PBE run on Ag1 K1 Te1 (I4/mmm) finished: calculated min. direct gap = 2.16 eV
r2SCAN+rVV10 run on Sr3SnSe4 (Cmc21) finished: D_calc = 4.80 g/cm^3, energy relative to the most stable decomposition products = 5 meV per atom, cohesive energy per atom = 4.42 eV per atom
HSE06+D3 run on niobium(V) bromide (NbBr5) (P-1) finished: calculated min. direct gap = 2.54 eV, D_calc = 4.57 g/cm^3, energy relative to the most stable decomposition products = -98 meV per atom; vs observed: NbBr5 (phase not stated): density 4.36 g/cm³
G0W0@r2SCAN run on magnesium boronitride (Mg3BN3) (P63/m), start: r²SCAN finished: G0W0-corrected r2SCAN minimum direct band gap = 4.24 eV, difference between the direct and fundamental band gaps (G0W0 from r2SCAN) = 0.58 eV